Within RPBE//r²SCAN+rVV10, the etch step (*O)3Si(OH) + HF(g) + HF(g) → (*O)2SiF(OH) + *OH + HF(g) (HF breaking the Si-O back bond, with a second HF as the proton's relay) on OH-covered amorphous SiO<sub>2</sub> (4.1 nm⁻²) (initial Si site coordination: 4 O at 1.60/1.63/1.64/1.64 Å, A<sub>cell</sub> = 1.45 nm²) (remark: not checked against measurements; one patch of a glass that a learned potential made; one site of one small amorphous model; the surface is metastable, as it has a lower form) is found to have a total binding energy of the two co-adsorbed molecules before reaction (negative if bound) of -0.70 eV.
Within rev-vdW-DF2//r²SCAN+rVV10, the etch step (*N)2(*NH)SiF + HF(g) + H2O(g) → (*N)(*NH)SiF2 + *NH + H2O(g) (HF breaking the Si-N back bond (to *N), with H2O as the proton's relay) on NH<sub>2</sub>/NH-terminated a-Si<sub>3</sub>N<sub>4</sub> (4.3 NH<sub>2</sub> nm⁻², 4.3 NH nm⁻²) (reacting Si: initial d(Si-F) = 1.61 Å, d(Si-N) = 1.70, 1.78, 1.82 Å, 1.78 Å bond broken, 1.16 nm² supercell) (remark: not checked against measurements; one patch of a glass that a learned potential made; one site of one small amorphous model; the surface is metastable, as it has a lower form) is found to have a total binding energy of the two coadsorbed reactants relative to the free molecules and surface (negative if bound) of -1.59 eV.